optB86b-vdW run on orthorhombic La2Au3Ag (space group Pmm2, No. 25) finished: density of electronic states g(E) within roughly 0.2 eV on either side of the Fermi level = 0.799 states/eV per atom
DFT-LDA run on rhombohedral In3Te4 (space group R-3m, No. 166), -1.5% uniaxial strain along [1-100] finished: density of electronic states g(E) within roughly 0.2 eV on either side of the Fermi level = 0.238 states/eV per atom, ΔE vs. the undeformed cell = 1.229 meV atom⁻¹, uniaxial stress σ (positive in tension) = -0.908 GPa
r2SCAN+rVV10 run on HfIrCu (space group Cmcm), -0.75% biaxial strain in the (010) plane finished: density of electronic states g(E) within roughly 0.2 eV on either side of the Fermi level = 0.529 states/eV per atom, ΔE vs. the undeformed cell = 1.579 meV atom⁻¹, average in-plane stress (tensile positive) = -2.238 GPa
r2SCAN+D3(BJ) run on trigonal HfZrSe3Te (space group P3m1, No. 156), -1.5% uniaxial strain along [1-100] finished: density of electronic states g(E) within roughly 0.2 eV on either side of the Fermi level = 0.156 states/eV per atom, ΔE vs. the undeformed cell = 1.980 meV atom⁻¹, uniaxial stress σ (positive in tension) = -1.522 GPa